[SevenNet-l3i5 (machine-learned potential)] RbSrIrH6 (space group F-43m, no. 216) (remark: without LO-TO splitting): top zone-centre optical mode = 2009 cm^-1
[r2SCAN+rVV10] V3Mn6Zn2Cd (space group Cmmm, no. 65) (remark: doubtful): N(E) within ~0.4 eV of EF = 0.438 states/eV per atom, spin polarisation near the Fermi level = 0.79 %, maximum site-projected spin moment = 3.629 μB
[HSE06] CuVN2 (space group R-3m, no. 166): heat of formation = -0.09 eV/atom
[SCAN] Ca2AlSi (space group Amm2, no. 38): N(E) within ~0.2 eV of EF = 0.300 states/eV per atom, Fermi-surface average of vF = 4.465 10⁵ m/s
[GFN1-xTB (tight binding)] InGa2P2As (space group I-4m2): isotropic shear modulus μ (Hill approximation) = 32.32 GPa, polycrystalline Young's modulus (Hill) = 83.96 GPa, c11 = 116.7 GPa, c12 = 36.66 GPa, c13 = 55.25 GPa, c33 = 99.02 GPa
[LDA] ordered Mg0.5Zn0.5Te (space group Pmn21, no. 31): calculated band gap = 1.49 eV
[PBEsol] HgZn3S2Se2 (space group Pm): calculated Eg^dir = 0.768 eV
[BEEF-vdW] Te2Se (space group P63mc, no. 186): V/N = 32.5 Å³ per atom